Interstitial Fe in BN (F-43m) (charge +1, 1 unpaired electron, no free-carrier scattering, 1e20 defects/cm³) was studied in HSE06 (partly with r²SCAN force constants) + T-matrix and Boltzmann transport (remark: the same calculation in r2SCAN missed its lab check on dopants that give free carriers; the defect's scattering is probably a little low; leaves out scattering by the defect's spin or reorientation; from a small supercell, whose images affect the defect strongly; rough, as a distortion around the defect is nearly unstable), where its mean phonon-defect scattering rate at 3 THz (force-constant perturbation only) equals 7.4 ns⁻¹, its mean phonon-defect scattering rate at 4 THz (force-constant perturbation only) equals 48 ns⁻¹, its mean phonon-defect scattering rate at 6 THz (force-constant perturbation only) equals 390 ns⁻¹, its mean phonon-defect scattering rate at 8 THz (force-constant perturbation only) equals 430 ns⁻¹, its mean phonon-defect scattering rate at 12 THz (force-constant perturbation only) equals 220 ns⁻¹ and its mean phonon-defect scattering rate at 16 THz (force-constant perturbation only) equals 170 ns⁻¹. Within r²SCAN + T-matrix and Boltzmann transport, Na on C's site in 3C-SiC (F-43m) (charge +2, 1 unpaired electron, Na relaxed off the site, no free-carrier scattering, 1e20 defects/cm³) (remark: this method missed its lab check on dopants that give free carriers; the defect's scattering is probably a little low; leaves out scattering by the defect's spin or reorientation; rough, as an atom is too loosely held to be harmonic) is found to have a mean phonon-defect scattering rate at 2 THz (force-constant perturbation only) of 3.6 ns⁻¹, a mean phonon-defect scattering rate at 3 THz (force-constant perturbation only) of 10 ns⁻¹, a mean phonon-defect scattering rate at 4 THz (force-constant perturbation only) of 220 ns⁻¹, a mean phonon-defect scattering rate at 6 THz (force-constant perturbation only) of 110 ns⁻¹, a mean phonon-defect scattering rate at 8 THz (force-constant perturbation only) of 150 ns⁻¹ and a mean phonon-defect scattering rate at 12 THz (force-constant perturbation only) of 140 ns⁻¹. Within HSE06 (partly with r²SCAN force constants) + T-matrix and Boltzmann transport, Sb on Zn's site in zinc-blende ZnSe (F-43m) (charge +1, no free-carrier scattering, 1e20 defects/cm³) (remark: the same calculation in r2SCAN missed its lab check on dopants that give free carriers; the defect's scattering is probably a little low; from a small supercell, whose images affect the defect strongly) is found to have a mean phonon-defect scattering rate at 0.5 THz (force-constant perturbation only) of 1.3 ns⁻¹, a mean phonon-defect scattering rate at 1 THz (force-constant perturbation only) of 140 ns⁻¹, a mean phonon-defect scattering rate at 1.5 THz (force-constant perturbation only) of 83 ns⁻¹, a mean phonon-defect scattering rate at 2 THz (force-constant perturbation only) of 57 ns⁻¹ and a mean phonon-defect scattering rate at 3 THz (force-constant perturbation only) of 30 ns⁻¹. Within HSE06 (partly with r²SCAN force constants) + T-matrix and Boltzmann transport, indium-site strontium in rhombohedral ZnInGaO4 (R3m) (ordered model, q = -1, n_def = 1×10²⁰ cm⁻³, without phonon-carrier scattering) (remark: the same calculation in r2SCAN missed its lab check on dopants that give free carriers; the defect's scattering is probably a little low; the real, disordered material conducts heat much less well) is found to have a mean phonon-defect scattering rate at 0.5 THz (force-constant perturbation only) of 0.0053 ns⁻¹, a mean phonon-defect scattering rate at 1 THz (force-constant perturbation only) of 0.082 ns⁻¹, a mean phonon-defect scattering rate at 1.5 THz (force-constant perturbation only) of 0.68 ns⁻¹, a mean phonon-defect scattering rate at 2 THz (force-constant perturbation only) of 44 ns⁻¹, a mean phonon-defect scattering rate at 3 THz (force-constant perturbation only) of 28 ns⁻¹ and a mean phonon-defect scattering rate at 4 THz (force-constant perturbation only) of 25 ns⁻¹.